According to r²SCAN, Ti2FeRu4RhB2 (P4/mbm) has an energy of formation of -0.56 eV/atom.

According to HSE, tetragonal AlBCu2S4 (I-4) has a theoretical band gap of 2.98 eV.

At the r2SCAN+U level, monoclinic NiO8Ta2Zn2 (C2/c) shows a shear modulus of 58 GPa and a Young's modulus of 156 GPa.

According to r²SCAN, cubic Fe7Rh (Im-3m) has a density of 8.43 g/cm³, an energy above competing phases of 7 meV/atom, a cohesive energy of 4.84 eV/atom and a states at Fermi level of 0.75 per eV per atom.